First-principles data

According to r2SCAN meta-GGA, AlIn$_{2}$N$_{3}$ in P3m1, trigonal (+1.5% axial strain in the [0001] direction) has a directionally averaged hole effective mass (harmonic mean) of 0.326 m0.

At the DFT-LDA level, BCdH$_{5}$ in C2/c, monoclinic (-1% isotropic strain within the (001) plane) shows a directionally averaged hole effective mass (harmonic mean) of 0.978 m0.

At the DFT (PBEsol) level, As$_{2}$ClFH$_{8}$ in F$\bar{4}$3m, cubic (remark: doubtful) shows a directionally averaged hole effective mass (harmonic mean) of 0.993 m0.

According to DFT (PBEsol), GeRb$_{2}$Sb$_{2}$ in Ibam, orthorhombic has a directionally averaged hole effective mass (harmonic mean) of 0.566 m0, a G$_{H}$ of 5.96 GPa, an E$_{Hill}$ of 15.90 GPa, a Poisson's ratio (Hill) of 0.335 and an isotropic aggregate V$_{P}$ of 2.413 km s⁻¹.

According to r²SCAN+D3(BJ), C$_{6}$H$_{18}$N$_{8}$O$_{6}$S$_{2}$ in P$\bar{1}$, triclinic (-3.6% isotropic strain within the (001) plane) (remark: doubtful) has a directionally averaged hole effective mass (harmonic mean) of 5.545 m0.

At the r²SCAN+D3(BJ) level, Bi$_{2}$CuNaO$_{2}$S$_{2}$ in P$\bar{4}$m2, tetragonal shows a directionally averaged hole effective mass (harmonic mean) of 0.952 m0 and a median photon energy of the optical transitions of 4.835 eV.

At the DFT-LDA level, NaNbS$_{2}$ in P$\bar{6}$m2, hexagonal (-1% isotropic strain within the (0001) plane) shows a directionally averaged hole effective mass (harmonic mean) of 0.662 m0.

At the r²SCAN+D3(BJ) level, C$_{54}$H$_{58}$Ge$_{2}$ in P$\bar{1}$, triclinic shows a directionally averaged hole effective mass (harmonic mean) of 1.590 m0.

At the rev-vdW-DF2 level, BaClI in C2/m, monoclinic shows a directionally averaged hole effective mass (harmonic mean) of 1.621 m0.

At the DFT (PBEsol) level, Al$_{2}$BaO$_{4}$ in P6$_{3}$22, hexagonal (-1.2% axial strain in the [0001] direction) (remark: doubtful) shows a directionally averaged hole effective mass (harmonic mean) of 2.942 m0.

At the r2SCAN meta-GGA level, brannerite-type O$_{6}$V$_{2}$Zn in C2/m, monoclinic (remark: doubtful) shows a directionally averaged hole effective mass (harmonic mean) of 1.257 m0.

According to TASK, N$_{6}$Sb$_{4}$Se in Pnnm, orthorhombic has a directionally averaged hole effective mass (harmonic mean) of 2.264 m0.

At the TASK level, Kr in P6$_{3}$/mmc, hexagonal (+1% axial strain in the [1$\bar{1}$00] direction) (remark: doubtful) shows a directionally averaged hole effective mass (harmonic mean) of 4.009 m0.

According to r2SCAN meta-GGA, LuOSi in R$\bar{3}$m, rhombohedral has a directionally averaged hole effective mass (harmonic mean) of 0.614 m0.

According to DFT (PBEsol), β-Ga$_{2}$Se$_{3}$ in Cc, monoclinic (+2% axial strain in the [001] direction) has a directionally averaged hole effective mass (harmonic mean) of 0.289 m0, a strain-induced change in total energy of 1.922 meV per atom and a uniaxial stress (+ tensile, − compressive) of 1.370 GPa.

According to r²SCAN+D3(BJ), C10H14O4Pt in P-1 (at 4 GPa) (remark: doubtful: two programs disagree under rVV10) has a directionally averaged hole effective mass (harmonic mean) of 1.423 m0.